Simulation summary

Fm-3m CaF2 (111) deposited on R-3c TeO3 (10-11) was studied in r²SCAN+rVV10 with HSE06 band edges, where its ΔEv (CaF2 relative to TeO3) equals -0.437 eV and its ΔEc (CaF2 relative to TeO3) equals 5.91 eV.
P6_3mc ZnS (10-10) [4H polytype] deposited on Pmn2_1 Cu2CdGeS4 (010) was studied in r²SCAN+rVV10 with HSE06 band edges, where its ΔEv (ZnS relative to Cu2CdGeS4) equals -0.703 eV and its ΔEc (ZnS relative to Cu2CdGeS4) equals 1.04 eV.
P63mc CdS(11-20) on I-42d SiO2(001), fit 2 was studied in r²SCAN+rVV10 with HSE06 band edges, where its ΔEv (CdS relative to SiO2) equals 2.67 eV and its ΔEc (CdS relative to SiO2) equals -2.96 eV.
F-43m GaP(110) on R-3 CaSnO3(01-12) was studied in r²SCAN+rVV10 with HSE06 band edges, where its ΔEv (GaP relative to CaSnO3) equals 2.99 eV and its ΔEc (GaP relative to CaSnO3) equals 0.404 eV.
Within r²SCAN+rVV10 with HSE06 band edges, Pm-3m KMgF3 (100) deposited on F-43m CdS (110) is found to have a ΔEv (KMgF3 relative to CdS) of -3.51 eV and a ΔEc (KMgF3 relative to CdS) of 4.18 eV.
P-3m1 MgI2 (0001) deposited on Immm Rb2PtS2 (001), lattice match 3 was studied in r²SCAN+rVV10 with HSE06 band edges, where its ΔEv (MgI2 relative to Rb2PtS2) equals -3.45 eV and its ΔEc (MgI2 relative to Rb2PtS2) equals -1.72 eV.
Within r²SCAN+rVV10 with HSE06 band edges, I4_1/amd TaBO4 (100) deposited on Fm-3m HfO2 (111) is found to have a ΔEv (TaBO4 relative to HfO2) of 0.0810 eV and a ΔEc (TaBO4 relative to HfO2) of -0.0580 eV.
Within r²SCAN+rVV10 with HSE06 band edges, Fm-3m Ar (111) deposited on Fm-3m Li2O (111) is found to have a ΔEv (Ar relative to Li2O) of -6.12 eV and a ΔEc (Ar relative to Li2O) of -2.37 eV.
Within r²SCAN+rVV10 with HSE06 band edges, Cmcm CaSO4 (010) deposited on Pca2_1 HfO2 (100) is found to have a ΔEv (CaSO4 relative to HfO2) of -0.304 eV and a ΔEc (CaSO4 relative to HfO2) of 1.87 eV.
Within r²SCAN+rVV10 with HSE06 band edges, R-3c Al2O3 (01-12) deposited on Pna2_1 BeSiN2 (010) is found to have a ΔEv (Al2O3 relative to BeSiN2) of -1.67 eV and a ΔEc (Al2O3 relative to BeSiN2) of 0.0234 eV.
Fm-3m LiCl(100) on Pm-3m Ca3BiN(100) was studied in r²SCAN+rVV10 with HSE06 band edges, where its ΔEv (LiCl relative to Ca3BiN) equals -5.13 eV and its ΔEc (LiCl relative to Ca3BiN) equals 2.05 eV.
Within r²SCAN+rVV10 with HSE06 band edges, P2_12_12_1 BaGeO3 (001) deposited on Pnma SnSe (100) is found to have a ΔEv (BaGeO3 relative to SnSe) of -3.27 eV and a ΔEc (BaGeO3 relative to SnSe) of 1.26 eV.
Fd-3m MgAl2O4(110) on P42/mnm CoF2(100) was studied in r²SCAN+rVV10 with HSE06 band edges, where its ΔEv (MgAl2O4 relative to CoF2) equals 0.746 eV and its ΔEc (MgAl2O4 relative to CoF2) equals 3.05 eV.
Within r²SCAN+rVV10 with HSE06 band edges, Fm-3m PbF2 (110) deposited on P4mm PbTiO3 (100) is found to have a ΔEv (PbF2 relative to PbTiO3) of -1.19 eV and a ΔEc (PbF2 relative to PbTiO3) of 1.38 eV.
F-43m AgI (100) deposited on F-43m ScAuSn (100), lattice match 3 was studied in r²SCAN+rVV10 with HSE06 band edges, where its ΔEv (AgI relative to ScAuSn) equals -2.21 eV and its ΔEc (AgI relative to ScAuSn) equals -0.0913 eV.
R-3c Al2O3 (0001) deposited on R-3m RbHoSe2 (10-14) was studied in r²SCAN+rVV10 with HSE06 band edges (remark: 4f levels left out), where its ΔEv (Al2O3 relative to RbHoSe2) equals -2.47 eV and its ΔEc (Al2O3 relative to RbHoSe2) equals 3.17 eV.
Within r²SCAN+rVV10 with HSE06 band edges, Fm-3m LiCl (100) deposited on P6_3/mmc BN (0001) is found to have a ΔEv (LiCl relative to BN) of -1.21 eV and a ΔEc (LiCl relative to BN) of 1.16 eV.
Fm-3m LiI (100) deposited on Pm-3m SrZrO3 (100), lattice match 3 was studied in r²SCAN+rVV10 with HSE06 band edges, where its ΔEv (LiI relative to SrZrO3) equals 1.01 eV and its ΔEc (LiI relative to SrZrO3) equals 1.12 eV.
Within r²SCAN+rVV10 with HSE06 band edges, P-3m1 MgCl2 (0001) deposited on R-3 CrCl3 (0001) is found to have a ΔEv (MgCl2 relative to CrCl3) of -0.544 eV and a ΔEc (MgCl2 relative to CrCl3) of 2.55 eV.
Within r²SCAN+rVV10 with HSE06 band edges, P42/mnm SnO2(110) on P42/ncm AuBr(001) is found to have a ΔEv (SnO2 relative to AuBr) of -2.65 eV and a ΔEc (SnO2 relative to AuBr) of -2.31 eV.
Within r²SCAN+rVV10 with HSE06 band edges, F-43m ZnSe(110) on Cmc21 ZrGeTe4(010) is found to have a ΔEv (ZnSe relative to ZrGeTe4) of -0.863 eV and a ΔEc (ZnSe relative to ZrGeTe4) of 0.840 eV.
Fm-3m SrCl2 (111) deposited on Pbca PdSe2 (001) was studied in r²SCAN+rVV10 with HSE06 band edges, where its ΔEv (SrCl2 relative to PdSe2) equals -2.99 eV.
Within r²SCAN+rVV10 with HSE06 band edges, Pna2_1 CdP2 (100) deposited on Cmcm Ta3N5 (110) is found to have a ΔEv (CdP2 relative to Ta3N5) of 1.08 eV and a ΔEc (CdP2 relative to Ta3N5) of 0.962 eV.
Fm-3m LiF(100) on Cmc21 Bi2GeO5(100), fit 2 was studied in r²SCAN+rVV10 with HSE06 band edges, where its ΔEv (LiF relative to Bi2GeO5) equals -1.87 eV and its ΔEc (LiF relative to Bi2GeO5) equals 6.45 eV.
Within r²SCAN+rVV10 with HSE06 band edges, Fm-3m CaF2(110) on Pm-3m TlCl(110) is found to have a ΔEv (CaF2 relative to TlCl) of -3.67 eV and a ΔEc (CaF2 relative to TlCl) of 3.56 eV.
Within r²SCAN+rVV10 with HSE06 band edges, P-3m1 CaO2H2 (0001) deposited on Fm-3m HfO2 (111) is found to have a ΔEv (CaO2H2 relative to HfO2) of 0.345 eV and a ΔEc (CaO2H2 relative to HfO2) of 1.06 eV.
Within r²SCAN+rVV10 with HSE06 band edges, Fm-3m NaF (100) deposited on Fm-3m PbTe (100), lattice match 2 is found to have a ΔEv (NaF relative to PbTe) of -4.23 eV and a ΔEc (NaF relative to PbTe) of 4.23 eV.
P63mc ZnO(10-10) on Pnma Zr3N4(100) was studied in r²SCAN+rVV10 with HSE06 band edges, where its ΔEv (ZnO relative to Zr3N4) equals -1.32 eV and its ΔEc (ZnO relative to Zr3N4) equals -0.754 eV.
Within r²SCAN+rVV10 with HSE06 band edges, Pnma SrHfO3 (010) deposited on P4_2/nmc HfO2 (001), lattice match 2 is found to have a ΔEv (SrHfO3 relative to HfO2) of 1.32 eV and a ΔEc (SrHfO3 relative to HfO2) of 0.763 eV.
Within r²SCAN+rVV10 with HSE06 band edges, Fm-3m CaF2 (110) deposited on I4/mmm K2MgH4 (001), lattice match 2 is found to have a ΔEv (CaF2 relative to K2MgH4) of -4.73 eV and a ΔEc (CaF2 relative to K2MgH4) of 0.157 eV.
Within r²SCAN+rVV10 with HSE06 band edges, Fm-3m SrO (100) deposited on P4/nmm SnO (001) is found to have a ΔEv (SrO relative to SnO) of -0.890 eV and a ΔEc (SrO relative to SnO) of 3.64 eV.
Fm-3m SrF2(110) on Ama2 Sr2SnS4(010) was studied in r²SCAN+rVV10 with HSE06 band edges, where its ΔEv (SrF2 relative to Sr2SnS4) equals -3.75 eV and its ΔEc (SrF2 relative to Sr2SnS4) equals 1.73 eV.